DFT results

PBEsol on r2SCAN geometries run on Ni3Si (Pm-3m), dissolved Ir, rich limits set by the pure elements or spontaneous vacancies, ignoring other compounds (remark: the same calculation in r2SCAN missed its lab check) finished: Q (V_Ni mechanism, equilibrium, Ni-rich, from the most stable site) = 2.91 eV, Q (V_Ni mechanism, equilibrium, Si-rich, from the most stable site) = 2.20 eV
RPBE on r2SCAN geometries run on Ni2Al3 (P-3m1, no. 164), Re impurity, Δμi ≤ 0 and vacancy E_f ≥ 0 as the only bounds on the rich limits, no limits from other compounds (remark: the same calculation in r2SCAN missed its lab check) finished: Q (V_Ni mechanism, equilibrium, Ni-rich, from the most stable site) = 4.80 eV, Q (V_Ni mechanism, equilibrium, Al-rich, from the most stable site) = 2.62 eV